formula, space group, system, method, remark, specific surface energy [J m⁻²]
Co2MnAl, Fm-3m, (100) surface, r²SCAN, -, 2.27
tetragonal SrBi2Ta2O9 (strontium bismuth tantalate), "I4/mmm, tetragonal", (105) slab, r2SCAN+rVV10, -, 1.21
CdP2, Pna21, (011) surface, r²SCAN, may be polar, 0.67
trigonal TiCo3Ga2 (11-20) surface, "P-3m1, trigonal", -, r²SCAN, -, 2.04
trigonal Rb3NaRu2O8 (11-20) surface, "P-3m1, trigonal", -, r²SCAN, -, 0.29
phenakite (beryllium silicate), -, (01-12) slab, r²SCAN, -, 1.43
orthorhombic platinum monogermanide (011) surface, -, -, r2SCAN+rVV10, -, 1.25
LaAu2Zn3, P6/mmm, (10-11) surface, r²SCAN, -, 1.10
tetragonal MnFe3Al4 (101) surface, "I4/mmm, tetragonal", -, r²SCAN, -, 1.71
tetragonal PaSc3Os4 (102) surface, "P4/mmm, tetragonal", -, r²SCAN, -, 2.28
monoclinic RbCu3Se2 (111) surface, "C2/m, monoclinic", -, r²SCAN, -, 0.29
tetragonal CaAg2O4 (211) surface, "I41/a, tetragonal", -, r2SCAN+rVV10, -, 1.37
tetragonal ordered Mg0.75Hg0.25Te (110) surface, "I-42m, tetragonal", -, r²SCAN, -, 0.32
A15 Mo3Pt (111) surface, -, -, r²SCAN, -, 2.90
triclinic Cs2Li2TiO4 (010) surface, "P-1, triclinic", -, r²SCAN, -, 0.38
trigonal PbMn2Cl6 (11-22) surface, "P-31m, trigonal", -, r2SCAN+U+rVV10, -, 0.34